First-principles data

Within r2SCAN, GdBi2O4F [P4/mmm] is found to have a maximum local magnetic moment of 6.88 μB, a net magnetization of 0.00 T and an energy change from FM to the most stable non-FM ordering of -1.1 meV per magnetic atom.
ordered Cs0.5Na0.5Sb [No. 20] was studied in HSEsol, where its magnetization M equals 0.00 μB per atom.
Within PBE, Ga1 Si2 Te1 [No. 164] is found to have a cell volume per atom of 27.0 A^3/atom.
Fe1 Li1 Rh2 [No. 225] was studied in PBE, where its magnetization M equals 0.00 μB per atom.
NaV2O4 [P2/c] was studied in r²SCAN+rVV10, where its E_form equals -2.55 eV atom⁻¹.
Br4 Fr2 Pd1 [No. 123] was studied in r²SCAN+rVV10, harmonic, where its softest optical mode frequency at the Γ point (r2SCAN, negative for an unstable mode) equals 43 1/cm, its ω_max(Γ) (r2SCAN, no LO-TO splitting) equals 241 1/cm, its softest cell-doubling zone-boundary phonon in r2SCAN (imaginary frequencies given as negative) equals 5 1/cm, its largest imaginary phonon frequency (r2SCAN, given as negative, 0 if none) equals 0 1/cm, its highest phonon frequency calculated with r2SCAN equals 246 1/cm and its r²SCAN mean phonon frequency equals 92 1/cm.
Within r2SCAN, Cu1 Nd2 O4 [No. 64] is found to have a largest altermagnetic band splitting of 0.06 eV, a mean altermagnetic band splitting of 0.007 eV and an energy by which the lowest altermagnetic ordering is favored over its best non-AM competitor of 0.0 meV per magnetic atom.
As2 Co1 Cs1 Fe1 [No. 129] was studied in r2SCAN, where its crystal density equals 5.84 g/cm^3, its E_compound − E_competing phases equals 47 meV/atom, its crystal binding energy relative to isolated atoms equals 3.53 eV atom⁻¹ and its density of states at the Fermi energy equals 0.31 per eV per atom.
I2 La1 N2 Ta1 [No. 10] was studied in r²SCAN+rVV10, where its crystal density equals 7.19 g/cm^3, its crystal binding energy relative to isolated atoms equals 5.54 eV atom⁻¹ and its density of states at the Fermi energy equals 0.048 per eV per atom.
Within r²SCAN+U, Cr1 In2 Mn1 O7 [No. 12] is found to have an E_form of -1.92 eV atom⁻¹.
Bi2 Co1 Y6 [No. 189] was studied in r2SCAN, where its crystal density equals 6.63 g/cm^3, its crystal binding energy relative to isolated atoms equals 4.33 eV atom⁻¹ and its density of states at the Fermi energy equals 0.54 per eV per atom.
Cs2 I6 Pd1 [No. 139] was studied in r2SCAN, where its E_form equals -0.93 eV atom⁻¹.
Co1 Cs1 Fe1 O4 [No. 5] was studied in r²SCAN+U, where its energy change from FM to the most stable non-FM ordering equals -554 meV per magnetic atom.
Within r2SCAN, Ba2 I1 O6 Tl1 [No. 225] is found to have a crystal density of 6.87 g/cm^3, an E_compound − E_competing phases of 101 meV/atom and a crystal binding energy relative to isolated atoms of 4.11 eV atom⁻¹.
As3 K7 [No. 194] was studied in HSE06, where its calculated direct gap Eg^dir equals 0.34 eV, its crystal density equals 2.34 g/cm^3 and its E_compound − E_competing phases equals 15 meV/atom.
Within r2SCAN, Hf2 Mo1 Re3 [No. 166] is found to have a calculated bandgap of 0.00 eV.
Within r2SCAN, Bi1 Ca1 K1 [No. 62] is found to have a magnetization M of 0.00 μB per atom.
Within r²SCAN+rVV10, Ag1 Ga1 Se4 Si1 [No. 82] is found to have a magnetization M of 0.00 μB per atom.
Al1 O3 Y1 [No. 62] was studied in the RPA on formation and cohesion (on PBEsol's orbitals), where its energy of formation from the elements within the RPA equals -3.65 eV atom⁻¹ and its cohesive energy E_coh from ACFDT-RPA equals 6.53 eV atom⁻¹. In experiments on it, the formation enthalpy is -1813.4 kJ/mol (perovskite, 298 K).
Within PBE, Co1 Ni1 [No. 62] is found to have a magnetization M of 1.19 μB per atom. When Co0.5Ni0.5 (alloy, fcc, Fm-3m) is measured, the saturation moment per atom is 1.173 μB (298 K).
Er2NiBi2 [R3m] was studied in r2SCAN, where its first-step O2 uptake by mass equals 2.0 %.
DyWB3 [P21/m] was studied in PBE (remark: 4f levels left out), where its calculated bandgap equals 0.00 eV.
Within HSEsol, Ba3 Bi2 O12 Si3 [No. 147] is found to have a magnetization M of 0.00 μB per atom.
Within r2SCAN, F6 Hf1 Hg1 [No. 148] is found to have a cell volume per atom of 16.3 A^3/atom.
Within r²SCAN+rVV10, CsAtF6 [R-3] is found to have a crystal density of 5.22 g/cm^3.
Within PBEsol, Ca3AsN [Pm-3m] is found to have a crystal density of 3.34 g/cm^3.
Cu1 Ga1 S2 [No. 33] was studied in PBE, where its magnetization M equals 0.00 μB per atom.
Cl6 Cu1 Li2 Lu1 [No. 163] was studied in r2SCAN, where its calculated bandgap equals 3.16 eV.
pyrochlore Lu2Hf2O7 [Fd-3m] was studied in r²SCANh, where its E_form equals -3.79 eV atom⁻¹.
Cr2SbO6 [P42/mnm] was studied in PBE, where its crystal density equals 5.61 g/cm^3, its E_compound − E_competing phases equals -2 meV/atom, its crystal binding energy relative to isolated atoms equals 5.01 eV atom⁻¹ and its density of states at the Fermi energy equals 0.32 per eV per atom.
Within r²SCAN+rVV10, Pt1 Te2 [No. 194] is found to have a crystal density of 7.87 g/cm^3, an E_compound − E_competing phases of 75 meV/atom and a crystal binding energy relative to isolated atoms of 4.06 eV atom⁻¹. In experiments on Pt1 Te2 (CdI2 type, P-3m1), the density is 9.8 g/cm³ (single crystal, slightly Pt-deficient, trace S, hydrostatic weighing).
Within DD-RSH-CAM with spin-orbit coupling, ordered In0.2Al0.8P [No. 33] is found to have a calculated bandgap of 2.76 eV.